DFT results

gaseous MoO2(CH3N(CH3)NH)Br; ωB97X-D3(BJ); dipole moment μ: 7.05 D
the gas-phase ion-pair formation e⁻ + CF3CF2CH3 → CF3CF2CH2⁺ (rearranged) + H⁻ + e⁻, parent molecule: 1,1,1,2,2-pentafluoropropane; PBE0-D3(BJ)//ωB97X-D3(BJ) (remark: not checked against measurements); thermodynamic energy threshold E_thr at 0 K: 11.82 eV
gas-phase abstraction Ru(C6H6)(chd) + Cl → Ru(cyclo[CH2CHCHCHCHCH])(C6H6) + HCl, chd: 1,3-cyclohexadiene; ωB97X-D3(BJ); Hirshfeld charge of Ru in the first product: 0.29 e; length of the newly formed Cl–H bond in the second product: 1.28 angstrom; Mayer's bond order for the new chlorine-hydrogen bond in the second-listed product: 0.99; q(Cl) (Hirshfeld, second product): -0.13 e
MgO/BeO superlattice (rock salt, (001) orientation), 5 cation planes alternating with 1, P21 cell under zero external stress; r2SCAN+rVV10 (remark: not checked against measurements; functionals give different space groups); calculated energy band gap: 5.47 eV